crystal  symmetry  case  method  remark  surface energy [J/m2]
Al3Ir4CsGe  P4/nmm, #129  (001)-oriented surface  r2SCAN+rVV10  -  0.13
ordered MgIn0.25Ga1.75Te4  P-4, #81  (100)-oriented surface  r2SCAN meta-GGA  may be polar  0.45
Ca3Ga2Te2O12  P1  (001) surface  r2SCAN meta-GGA  -  1.12
VRuLa2O6  P21/c, #14  (11-1)-oriented surface  r2SCAN meta-GGA  -  1.52
thallium indium diselenide (TlInSe2)  I-42d, #122  (211)-oriented surface  r2SCAN+rVV10  -  0.46
Pa2Eu2O7  Fd-3m, #227  (111)-oriented surface  r2SCAN meta-GGA  -  0.94
W3Te2Se4  Cm, #8  (201)-oriented surface  r2SCAN+rVV10  may be polar  0.99
Hf  P6/mmm  (11-22) surface  r2SCAN meta-GGA  -  2.00